[HSE06 on r²SCAN geometries] InGaZnO4 quenched into the amorphous state at 3 K ps⁻¹, O atom (bonded to 2 In, 1 Ga and 1 Zn at 1.93 to 2.24 Å), quenched, defect-free, sample ID 7 (remark: such values missed their lab check; a learned potential made the glass): C_Q(¹⁷O) = 3.27 MHz